Calculated properties

1. a-In–Ga–Zn–O with cation ratio In:Ga:Zn = 1:1:2, O atom (neighbours Ga at 1.80 Å (which has 4 O), Zn at 1.91 Å (4 O), Zn at 1.95 Å (4 O)), no defects, quench #4, broadening = 1 eV, energy calibrated to expt. ZnO peak: LAK with a full core hole on r2SCAN geometries (remark: such values missed their lab check; a learned potential made the glass) E_onset (O K-edge, σ = 0.25 Mb) 532.20 eV, O K-edge XAS centroid (528–548 eV) 538.52 eV, O K-edge XAS peak position (1st of 2 peaks) 534.5 eV, E_peak (O K-edge XAS, 2nd of 2 peaks) 540.9 eV
2. aqueous deprotonation reaction [Ru(OH)3(H2O)3]⁺ → [Ru(OH)4(H2O)2] + H⁺: ωB97M-V/SMD//B3LYP-D4 with 12 explicit outer waters (remark: this method missed its lab check; the method's mean absolute error on like measurements is 1.6 log units) pKa (25 °C) 2.7, standard Gibbs energy of reaction (ΔrG°) at 25 °C 15.3 kJ mol⁻¹
3. gaseous [LaBr3]2: PBE0-D3(BJ) d_min(La-Br), central atom to ligand 2.715 Å, maximum La-Br distance between the central atom and its ligands 3.240 Å, IAO charge on the central La 1.00 e, Bader charge of the central La atom 2.02 e, spacing between the two central atoms 3.934 Å
4. gas-phase reaction InMe2(Me-amd) → InMe2 + Me-amd, Me-amd: N,N'-dimethylacetamidinato: a collision-limit estimate on r2SCAN-D4//PBE0-D3(BJ) (remark: not checked against measurements) log10 k∞ (s⁻¹), upper bound, 200 °C -16.4, log10 k∞ (s⁻¹), upper bound, 300 °C -10.1, log10 k∞ (s⁻¹), upper bound, 400 °C -5.6